compound & symmetry & functional & temperature coefficient of resistivity at 300 K [% per K] & ρ(77 K) [uOhm cm] & 300 K resistivity of a 8 nm line along the most conductive of the three axes [uOhm cm] & 300 K current-weighted mean free path of conduction electrons [nm] & Drude momentum relaxation time at 300 K [fs] & electronic thermal conductivity LσT at 300 K (Wiedemann–Franz) [W/(m K)] \\
\hline
Mo$_{2}$Nb$_{3}$Ta$_{2}$ & #166 & r²SCAN & 0.36 & 2.4 & 24 & 5.1 & 7.3 & 46 \\